According to r²SCAN+rVV10, a parallel bilayer of CdI2-type ZnCl2 on PtS2 with its upper layer shifted 7/12 of the cell's long diagonal from AbC CaB stacking (AbC AbC at 1/3, sites lettered bottom first, anions capitalized, common strained lattice) (remark: not checked against measurements) has an E_rel (reference: AbC AbC stacking) of 5.13 meV per unit cell, an interlayer gap Δz between the interfacial atomic planes of 3.166 Å and a ΔV (top vacuum − bottom vacuum) of 124.7 mV.
At the PBEsol on HSE06 geometries level, Ge on Zr's site next to Mg on Zr's site in monoclinic ZrO2 [P21/c] (charge -1, spin 1/2, about C1 symmetry, nucleus: Ge with 6 O at 1.85 to 2.04 Å, part of the defect, 1.85 Å from the atom with the most spin) (remark: this charge is never the stable one) shows a ⁷³Ge quadrupolar coupling constant of 10.0 MHz and a Voronoi spin population of the atom of -0.004 electrons.